* CsRbNiBi2 (space group Cmcm): PBEsol enthalpy of mixing ΔH_mix from the Cmcm end members Cs2NiBi2 and Rb2NiBi2 -8.282 meV per atom